DFT (r2SCAN) gives MgRh2Ga (space group P4/mmm) a Rh 4d PDOS at EF (states/eV/Rh atom) of 0.37, a Ga 4s PDOS at EF (states/eV/Ga atom) of 0.018 and a Ga 4p PDOS at EF (states/eV/Ga atom) of 0.15.

DFT (r2SCAN) gives LaRhGa4Ge2 (space group P4/mmm) a La 5d PDOS at EF (states/eV/La atom) of 0.29, a La 4f PDOS at EF (states/eV/La atom) of 0.17, a Rh 4d PDOS at EF (states/eV/Rh atom) of 0.13, a Ga 4s PDOS at EF (states/eV/Ga atom) of 0.081, a Ga 4p PDOS at EF (states/eV/Ga atom) of 0.22 and a Ge 4s PDOS at EF (states/eV/Ge atom) of 0.032.